Simulation summary

## Ca2Ru2O7 (space group I41/amd)
r2SCAN+rVV10 results
D(E) averaged from about 0.4 eV below to about 0.4 eV above EF: 0.643 states/eV per atom

## In2Al4N3P3 (space group P1)
r2SCAN results
D(E) averaged from about 0.4 eV below to about 0.4 eV above EF: 0.084 states/eV per atom